First-principles data

Task: estimate the r2SCAN with HSE06 band edges result for a V contact to Si(111).
Answer: electron barrier 0.544 eV and hole barrier 0.575 eV
When V on Si is measured, the Schottky barrier for electrons is 0.61 eV ((111) face, n-type, polycrystalline contact, XPS).

Task: estimate the r2SCAN+rVV10 with HSE06 band edges result for the W5Si3(100) (I4/mcm)/AlF3(01-12) (R-3c) interface (remark: this method failed a lab check: a barrier's change between two metals on one substrate).
Answer: electron barrier 3.00 eV and hole barrier 7.74 eV

Q: What does r2SCAN+rVV10 give for Fe(100) (Im-3m) on top of HfPdSn(100) (F-43m)?
A: The shortest distance across is 2.58 Å and the interface dipole is -0.323 eV.

Q: What does r2SCAN+rVV10 give for the Li(110)/Ta2C(0001) interface?
A: The work of separation is 2.41 J/m², the work of adhesion (at most twice the metal's surface energy) is 1.10 J/m², the contact angle is 0 degrees and the spacing is 2.47 Å.

Q: What does HSE06 with r2SCAN's spin-orbit shift give for HfSSe on PtSeS?
A: The calculated lower sheet's gap is 2.11 eV and the calculated upper sheet's gap is 1.41 eV.

Q: What does r2SCAN+rVV10 give for MoSe2(0001) (P63/mmc) on top of Ba2SnO4(001) (I4/mmm)?
A: The work of separation is 0.416 J/m², the shortest distance across is 3.46 Å and the interface dipole is 0.656 eV.

Task: estimate the r2SCAN+rVV10 result for Re(10-10) (P63/mmc) on top of In2Si2O7(110) (C2/m).
Answer: shortest distance across 2.02 Å and interface dipole 0.315 eV

Task: estimate the r2SCAN+rVV10 result for F-43m ErAuSn(110) on I-42d CuGaSe2(110).
Answer: work of separation 1.35 J/m², shortest distance across 2.45 Å and interface dipole -0.699 eV

Q: What does r2SCAN+rVV10 give for the La(001)/Ti-terminated Ti2AlC(0001) interface?
A: The work of separation is 2.57 J/m², the work of adhesion (at most twice the metal's surface energy) is 1.68 J/m², the contact angle is 0 degrees and the spacing is 2.74 Å.

Task: estimate the r2SCAN+rVV10 with HSE06 band edges result for the Cs2S(001) (Pnma)/Si(100) (Fd-3m) heterointerface, lattice match 2.
Answer: valence offset (film less substrate) -1.32 eV and conduction offset (film less substrate) 0.785 eV

Task: estimate the r2SCAN+rVV10 with HSE06 band edges result for the Nb(110) (Im-3m)/NiFe2O4(100) (Imma) [spinel (110)] interface (remark: this method failed a lab check: a barrier's change between two metals on one substrate).
Answer: electron barrier 0.899 eV and hole barrier 1.61 eV

Q: What does DD-RSH-CAM give for monoclinic ScOF (P21/c, monoclinic)?
A: The calculated band gap is 8.44 eV.

Task: estimate the r2SCAN+rVV10 with HSE06 band edges result for the Li3P(10-11) (P63/mmc)/YSF(10-10) (P63/mmc) heterointerface, lattice match 2.
Answer: valence offset (film less substrate) 2.72 eV and conduction offset (film less substrate) 0.476 eV

Q: What does r2SCAN+rVV10 give for Au(111) (Fm-3m) on top of RuP2(001) (Pnnm) (remark: this method failed a lab check: work of separation)?
A: The work of separation is 2.29 J/m².

Task: estimate the r2SCAN+rVV10 result for Pt(100) (Fm-3m) on top of LaSb(100) (Fm-3m), lattice match 2.
Answer: work of separation 3.06 J/m², shortest distance across 2.61 Å and contact potential 1.85 eV

Task: estimate the HSE06 with spin–orbit coupling result for AlxGa1−xSb (x = 0.0625)/GaSb, pseudomorphic on GaSb(001).
Answer: electron barrier from the first layer into the second -0.0187 eV, hole barrier from the first layer into the second -0.0320 eV, calculated first layer's gap 0.640 eV and calculated second layer's gap 0.589 eV